[r2SCAN+rVV10 on r2SCAN geometries] a-HfO2 with an areal OH density of 6.7 nm⁻², recoil ejection of Hf from the surface, Hf sitting 4.27 Å below the top atom, 7-fold coordinated to substrate O, kicked straight out along the normal, lateral cell area 1.19 nm², 0 K (remark: not checked against measurements; a learned potential made the glass): vertical dissociation energy for removing a neutral hafnium atom at fixed geometry = 24.96 eV
[transition-state theory on rev-vdW-DF2 on r2SCAN+rVV10 geometries] vitreous GeS2, one CO molecule (remark: not checked against measurements; a learned potential made the glass; uncertain by an order of magnitude or more; a real film may be far more permeable; in some cells the barrier is only a lower bound for its path, or one of the path's saddles is unconfirmed, so the barrier may be too low): common logarithm of the infinite-dilution permeability in mol m⁻¹ s⁻¹ Pa⁻¹ at T = 25 °C (median of 5 supercells) = -23.6, common logarithm of the infinite-dilution permeability in mol m⁻¹ s⁻¹ Pa⁻¹ at T = 200 °C (median of 5 supercells) = -20.4, common logarithm of the infinite-dilution permeability in mol m⁻¹ s⁻¹ Pa⁻¹ at T = 400 °C (median of 5 supercells) = -18.7
[DFT-LDA] magnesium- and hafnium-codoped wurtzite GaN, with 16.7% and 16.7% of cation sites occupied, respectively, single-domain (0001) epitaxial film, 0% biaxial strain, alloy modeled by one Ga32Mg8Hf8N48 SQS (remark: the same calculation in r2SCAN+rVV10 missed its lab check): effective thin-film piezoelectric coefficient d33,f (substrate-clamped, along the surface normal) = 6.87 pm/V
[LAK on r2SCAN geometries] amorphous InGaZnO_x (In/Ga/Zn molar ratio 1/3/2), O atom (bonded to 1 In, 1 Ga and 2 Zn; 3.44 Å from the defect) at an O vacancy (charge 0; the missing O was bonded to 1 In and 2 Zn; nearest metals Zn at 1.8 Å, In at 1.8 Å, Zn at 1.8 Å, In at 3.4 Å and In at 3.4 Å) (remark: such values missed their lab check; a learned potential made the glass): C_Q(¹⁷O) = 2.40 MHz
[HSE06 on r2SCAN geometries] Ti-doped Si (Fd-3m, 3.12 at.% substitutional Ti, 1.5×10²¹ cm⁻³), periodic neutral impurities, r2SCAN lattice of the undoped host, spin-orbit coupling neglected (remark: not checked against measurements): doping-induced valence band edge shift (aligned at the host cores) = -0.205 eV, unfolded spectral weight of the valence band maximum = 85 %, titanium character of the valence band edge = 20 %, doping-induced conduction band edge shift (aligned at the host cores) = -0.120 eV, Bloch spectral weight of the CB edge = 66 %, CBM weight on Ti = 40 %
[r2SCAN+rVV10] vitreous Ga2O3, reaction Ga-O + HF → Ga-F + H-O of one molecule with one Ga-O bond, with the unreacted molecule adjacent to a single typical 1.84 Å bond, target Ga 5-fold coordinated by O, leaving O 3-fold by Ga at 99° and 129° to the bond (remark: a learned potential made the glass; other bonds change too): atoms-in-molecules (AIM) charge on the Ga undergoing attack = 1.94 e, Bader effective charge of the departing O atom = -1.27 e, Bader effective charge of the F atom originating from the molecule = -0.82 e, Bader charge on the transferred H atom = 0.74 e
[r2SCAN meta-GGA] ZnTe in F-43m, Al on Zn's site next to P on Te's site, in its lowest form at each charge (remark: not checked against measurements): lowest eigenvalue of the elastic dipole tensor in charge state 0 (positive for lattice expansion) = -6.0 eV, intermediate principal elastic dipole component, charge 0 (sign convention: positive = expansive) = -5.4 eV, largest principal value of the elastic dipole tensor in charge state 0 (positive for lattice expansion) = -5.4 eV
[DFT (PBEsol)] amorphous InGaZnO4 surface model (OH coverage = 6.9 nm⁻²), band of the Si-O stretch of O bonded to Ga and Si (one mode per cell) at the reacting site before the step O-H* + O-SiH2(NEt2)* → (O)2SiH2* + HNEt2 (earlier: SiH2(NEt2)2 binds at O-H and loses NEt2 as HNEt2), A_cell = 1.2 nm² (remark: not checked against measurements; one small patch, and a learned potential made the glass): I_IR per cell (E ⊥ surface) = 14 km/mol
[rev-vdW-DF2] SiI adsorbed on Co/Si-terminated CoSi2(110): q_ads (Bader) = 0.02 e, work function change upon adsorption at one adsorbate per 1.21 nm² = 0.02 eV, maximum harmonic vibrational wavenumber of the adsorbate = 377 1/cm
[r2SCAN with HSE06 band edges] ferroelectric LiNbO3 in R3c, no. 161, interstitial silver atom (Ag_i) (remark: a lower state may be missing; less sure for a partly filled d or f shell; a charge may not be stable; the host's gap is unsure; the guest may have taken a host atom's site): (3+/2+) level relative to the valence band maximum = 1.75 eV, (3+/2+) level's depth below the conduction band minimum = 3.28 eV, (2+/+) level relative to the valence band maximum = 1.94 eV, (2+/+) level's depth below the conduction band minimum = 3.10 eV
[RPBE//rev-vdW-DF2] bond scission of adsorbed Al(C2H5)F2 that gives AlF2* and C2H5* on the Al-terminated (100) surface of NiAl (remark: this method puts whole depositions too far uphill): ΔE_rxn (species adsorbed separately) = 0.09 eV
[r2SCAN+rVV10] Si0.5Ge0.5(100)(2×1) with two H per dimer (one on each atom), etch step H2O2(g) → H2O (near the surface, with no covalent bond to it) + O (on the site's neighbour Si and a further Ge), with the surface's Si-Ge parted (the first reaction of H2O2 near the Si-Si back bond of (*Ge)(*GeH)(*Si)SiH), near the site: one Si that starts bonded to Si at 2.36, Si at 2.36, Si at 2.39 and Ge at 2.41 Å, 1.22 nm² cell (remark: its k-points omit Γ, so the gap may be too wide; one random arrangement of the alloy): vacuum-referenced highest occupied eigenvalue of the slab prior to the step = -5.06 eV, energy of the lowest unoccupied state of the initial slab, referenced to vacuum = -3.37 eV